When a neutral Zn vacancy in Sr3ZnN (Pm-3m) (35-atom cell) is calculated with HSE06 hybrid DFT, the DOS within ~0.4 eV of EF is 0.567 states/eV per atom.
When Ca2 Cu4 P1 Si3 (P4mm) is calculated with TM, the DOS within ~0.4 eV of EF is 0.266 states/eV per atom.
When the point defect Hf_Ti in Ni7 Ti1 (Fm-3m) (1/4 substitution) is calculated with r2SCAN+rVV10, the DOS within ~0.4 eV of EF is 0.944 states/eV per atom, the spin polarization P close to the Fermi level is -64.87 %, the total spin magnetic moment of the cell is 12.29 Bohr magnetons and the highest spin moment of any atom is 0.985 Bohr magnetons.
When the point defect W_Ti in Rh3 Ti1 (Pm-3m) (1/8 substitution) is calculated with HSEsol, the DOS within ~0.4 eV of EF is 0.477 states/eV per atom.